Computed values

La-doped wurtzite GaN with La on 16.7% of cation sites ((0001) film, equibiaxial strain -1%, one SQS realization, cell contents Ga40La8N48) was studied in LDA (remark: not checked against measurements), where its static dielectric constant perpendicular to c at fixed strain equals 12.89 and its static dielectric constant parallel to c at constant strain, ε∥^S equals 14.69. Within DD-PBE0 on HSE06 geometries, a Hf monovacancy in HZO (Pc, no. 7) (polar orthorhombic phase, Hf and Zr in alternate (001) planes, charge -1, spin 1/2, about C1 symmetry, nucleus: Zr with 7 O at 2.05 to 2.33 Å, 4.18 Å from the atom with the most spin) (remark: the state is in doubt; the isotropic part is numerically unsure by about 3 MHz; the isotropic part lacks core polarization) is found to have an isotropic component of the ⁹¹Zr hyperfine tensor of -0.83 MHz. An F atom (bonded to Ta, and to Al of the surface) of intact adsorbed TaF5 on pristine RuAl(110) (θ = 1.00 nm⁻²) was studied in RPBE ΔSCF on r²SCAN+rVV10 geometries (remark: its lab check passed, but had no case like this), where its F 1s BE (vs. EF, one-point calibration to experiment) equals 684.64 eV. Nb on Ru's site at the coherent twin boundary on (111) in Ru (Fm-3m) was studied in r2SCAN, where its niobium Bader net charge at the nearest site to the fault plane equals 1.32 e, its dNN(Nb), site closest to fault plane equals 2.696 Å, its Bader charge of Nb far from the fault equals 1.31 e, its Nb nearest-neighbour distance far from the fault plane equals 2.714 Å and its V_rel (far from the fault) equals 4.2 Å3. The reaction MoF6 → MoF5* + F* at a full inhibitor layer of bis(dimethylamino)dimethylsilane (bound by SiMe2(NMe2)2 + H* → SiC4H12N* + C2H7N; 1.8 per nm²) on a-Al2O3 with a surface OH coverage of 7.2 per nm² (at a gas pressure of 10 Pa, in a 1.11 nm² simulation cell) was studied in transition-state theory on HSE06-D3(BJ)//r²SCAN+rVV10 (remark: not checked against measurements; from a constrained structure, not a true saddle; in the adsorbed product the ligand only bridges to the surface; its electronic state is in doubt; one patch of a glass that a learned potential made; other bonds change too; the slab has a lower form; the top may be a constrained point on the way into the layer; with estimated vibrations), where its log10 of the net rate per site in s⁻¹ at 250 °C, ignoring competing reactions equals 0.6, its log10 of the net rate per site in s⁻¹ at 400 °C, ignoring competing reactions equals 0.6 and its log10 of the net rate per site in s⁻¹ at 550 °C, ignoring competing reactions equals 0.4. the gas-phase dissociation NiCl2(cod) → NiCl2 + cod (cod: 1,5-cyclooctadiene) was studied in r²SCAN-D4//ωB97X-D3(BJ) (remark: not checked against measurements), where its ΔE_diss(0 K) equals 1.34 eV. Si on Mo's site in Mo2N (I41/amd) was studied in r2SCAN (remark: not checked against measurements; the host's order may not be its lowest; the perfect host can distort, which makes this less sure; may not be converged with the cell's size), where its dissolution energy of Si with elemental bulk Si and Mo as reference states equals 0.55 eV. Within transition-state theory on optB88-vdW//r²SCAN+rVV10, tetrakis(dimethylamido)hafnium adsorbed on fully OH-covered 4H-SiC(0001) with one OH on each top Si site (at a gas pressure of 10 Pa, in a 0.98 nm² simulation cell) (remark: not checked against measurements; on the hexagonally stacked one of this polytype's two terraces) is found to have a common logarithm of the fraction of sites occupied by the intact molecule at equilibrium at 250 °C, disregarding reactions of -8.5. the perovskite phase of BaTiO3 ((110)-oriented film under -2% biaxial strain, Amm2 phase, pseudocubic axes with a ≤ b) was studied in LDA (remark: not checked against measurements), where its cell length a equals 3.935 Å, its lattice constant b equals 3.935 Å, its cell length c equals 3.869 Å, its cell volume per formula unit equals 59.87 Å3, its average M–X–M angle between connected octahedra equals 174.9 ° and its largest departure of a unit-cell angle from 90° equals 1.9 °. the tetragonal P42/nmc phase of HfO2 with Si on 6.25% of the cation sublattice and charge-uncompensated vacancies on 1.56% of the O sublattice (relaxed lattice parameters and positions (zero stress), one Hf30Si2O63 SQS, no configurational averaging) was studied in r²SCAN+rVV10 (remark: the tetragonal cell is distorted, and is tetragonal only on average), where its Bader charge of Si (average) equals 3.31 e, its Bader charge of Hf (average) equals 2.69 e and its Bader charge of O (average) equals -1.39 e. Within PBEsol ΔSCF on HSE06 geometries, an N atom (bonded to 1 Al at 1.90 Å and 3 Ga at 1.95 to 1.96 Å; 6.1 Å into the Al0.25Ga0.75N from the interface at the N face (000-1) of Al0.25Ga0.75N) in a stack of Al2O3 on Al0.25Ga0.75N(0001) (remark: atoms' shifts narrowly missed their lab check; one small model of the interface; the glass has partly ordered) is found to have a N 1s CLS vs. mean BE inside Al0.25Ga0.75N of 0.00 eV, a N 1s core-level shift in the initial-state approximation, referenced to the mean line inside the Al0.25Ga0.75N of 0.00 eV and a core-hole screening contribution to the N 1s shift with respect to the average line in the interior of the Al0.25Ga0.75N of 0.00 eV. diffusion of O toward the bulk at the Al-terminated θ-CuAl2(001) surface (9.6 oxygen adatoms per square nanometer (7 per cell), all left on the surface but the most weakly bound, which moves from its best surface site to its best buried site no deeper than 2.15 Å) was studied in BEEF-vdW on rescaled rev-vdW-DF2 geometries (remark: not checked against measurements; the layer reconstructs the surface, and other reconstructions may be lower; a whole plane shifted sideways, so it may depend on the slab's size), where its overall activation barrier Ea (not ZPE-corrected) equals 0.69 eV. EtOH adsorbed on bare TiN(100) (coverage 0.86 per nm², intact) was studied in r²SCAN+rVV10, where its length of the shortest adsorbate-to-surface O-Ti bond equals 2.29 Å, its min. d(H···N), H-bond with the adsorbed molecule's O-H as the donor equals 2.18 Å, its largest change in d(C–O) from the free to the adsorbed molecule equals 0.016 Å and its largest change in d(O–H) from the free to the adsorbed molecule equals 0.013 Å. one Hf atom on free-standing monolayer h-BN with a 21.8° tilt boundary of pentagons and heptagons, with B-B bonds was studied in HSE06+rVV10 on r²SCAN+rVV10 geometries (remark: the same calculation in r2SCAN+rVV10 missed its lab check), where its E_sheet + E_free atom − E_sheet+atom at the most stable site equals 1.77 eV and its relative energy of the deepest site (zero: adatom on pristine sheet) equals -1.00 eV. H at a vacancy trap on the N sublattice of dititanium nitride (P4_2/mnm, no. 136) (H adjacent to 6 Ti, relative to the defect-free crystal and gas-phase H2, pure N as reservoir for the removed N) was studied in RPBE on rescaled r²SCAN geometries (remark: not checked against measurements), where its solution energy without ZPE correction equals 3.13 eV and its solution energy including r2SCAN zero-point energy equals 3.16 eV. Within HSE06+rVV10 on r²SCAN+rVV10 geometries, one K atom on a free-standing pristine MoS2 monolayer with the trigonal prismatic 1H structure (adatom at its adsorption site, supercell with 81 sheet atoms) (remark: the spin state depends on the k-mesh) is found to have a highest occupied molecular orbital (HOMO) energy with respect to the vacuum on the atom's side of the sheet of -3.46 eV and a LUMO energy referenced to vacuum at the atom-bearing face of -3.18 eV.